When CrSb2F12 [P-1] is calculated with hybrid DFT (HSE06), the theoretical layer band gap is 2.94 eV.
When PbTe [Cmcm] is calculated with hybrid DFT (HSE06), the theoretical layer band gap is 1.67 eV.
When PdF2 [P21/c] is calculated with r²SCAN+rVV10, the theoretical layer band gap is 1.33 eV and the theoretical layer least direct gap is 1.54 eV.
When AuTa2Se6 [C2/m] is calculated with r²SCAN+rVV10, the theoretical layer band gap is 0.00 eV.
When silver(II) triflate (AgC2S2O6F6) [P-1] is calculated with hybrid DFT (HSE06), the theoretical layer band gap is 2.18 eV.
When In2Se2S [C2/m] is calculated with hybrid DFT (HSE06), the theoretical layer band gap is 2.42 eV.
When C14H16N2O6Zn [P2_1/c] is calculated with hybrid DFT (HSE06), the theoretical layer band gap is 4.85 eV.
We ran hybrid DFT (HSE06) on As2Se3 [P21/c] and found that its theoretical layer band gap is 2.58 eV.
We ran hybrid DFT (HSE06) on Nb(HPO3)2 [P-1] and found that its theoretical layer band gap is 2.02 eV.
When ErSeI [Pmmn] is calculated with hybrid DFT (HSE06) (remark: 4f levels left out), the theoretical layer band gap is 3.20 eV.
When GaTe [C2/m] is calculated with r²SCAN+rVV10, the theoretical layer band gap is 1.29 eV, the theoretical layer least direct gap is 1.69 eV and the theoretical layer band gap with spin-orbit coupling is 1.26 eV.
We ran hybrid DFT (HSE06) on Cd(H2PO2)2 [C2/c] and found that its theoretical layer band gap is 6.16 eV.